DFT results

formula & symmetry & system & theory & remark & E_form [eV per atom] \\
\hline
Sr2ScCuO6 & Fm-3m & - & SevenNet-0 (machine-learned potential) & - & -2.1 \\
Sc3Ag2RhGe3 & Amm2 & - & SevenNet-l3i5 (machine-learned potential) & - & -0.7 \\
Ni4PdAg3 & Fmmm & - & DFT (r2SCAN) & doubtful: it includes the strain energy of another functional's geometry & 0.2 \\
Hf6GaSb2 & P-62m & - & hybrid DFT (HSE06) & - & -0.6 \\
Pb2Mg2As2O8ClF & C2 & - & SevenNet-l3i5 (machine-learned potential) & - & -1.7 \\
Y3NiIn2Ga3 & P-62m & - & DFT (r2SCAN) & - & -0.6 \\
Ca5YAg3 & Amm2 & - & DFT (LDA) & doubtful: it includes the strain energy of another functional's geometry & -0.2 \\
Co2Ni2IrAl5 & C2/m & - & MACE-MPA-0 (machine-learned potential) & - & -0.7 \\
TaCoGe & P-43m & - & hybrid DFT (HSE06) & doubtful: it includes the strain energy of another functional's geometry & 0.0 \\
YSc2Ir3 & P4/mmm & - & DFT-PBEsol & - & -0.9 \\
Sb2STe2 & Pm & - & rVV10 & - & -0.2 \\
Sc2VFeO6 & P21/c & - & DFT-PBEsol & doubtful & -2.7 \\
HgZn3STe3 & P3m1 & - & DFT-PBEsol & - & -0.4 \\
Ba2Pt2Al & R-3m & - & SevenNet-0 (machine-learned potential) & - & -0.9 \\
GeSi3C & R-3m & - & DFT (r2SCAN) & - & 0.4 \\
La2Y3Bi4Sb & Imm2 & - & DFT (r2SCAN) & - & -1.2 \\
Ag2HgSiOTe2Se & Cm & - & hybrid DFT (HSE06) & - & -0.5 \\
Ag3Cu & P4/nmm & - & DFT-PBEsol & - & 0.0 \\
Zr2SSeTe2 & Pm & freestanding sheet, 1 layer thick & N12 & doubtful: it includes the strain energy of another functional's geometry & -1.1 \\
Au2Sb & P6_3/mmc & - & DFT-PBEsol & - & 0.0 \\
Mo3RuCo2Si3 & P3m1 & - & hybrid DFT (HSE06) & doubtful: it includes the strain energy of another functional's geometry & 0.1 \\
Ti5MoRu4 & P4/mmm & - & hybrid DFT (HSE06) & doubtful: it includes the strain energy of another functional's geometry & -0.8 \\
FeCo4Pd3Pt3Cu & Pm & - & MACE-MPA-0 (machine-learned potential) & - & -0.1 \\
HfNbN2 & Pbcm & - & MACE-MPA-0 (machine-learned potential) & - & -1.5 \\
V2Mo2Al3 & R-3m & - & PET-OMAD-S (machine-learned potential) & - & -0.1 \\
MoWO3 & R3c & - & hybrid DFT (HSE06) & doubtful: it includes the strain energy of another functional's geometry & -1.6 \\
V3Au2 & I4/mmm & - & TM & doubtful: it includes the strain energy of another functional's geometry & -0.1 \\
Sc2Co3Al & R-3m & - & PET-OMat-S (machine-learned potential) & - & -0.4 \\
MgYAl4 & P-3m1 & - & hybrid DFT (HSE06) & doubtful: it includes the strain energy of another functional's geometry & -0.3 \\
MnRhCoGe & F-43m & - & hybrid DFT (HSE06) & - & -0.6 \\
Ti6MnP2 & P-62m & - & PET-OMat-S (machine-learned potential) & - & -0.8 \\
SbP5 & P21/m & - & DFT-PBEsol & - & 0.1 \\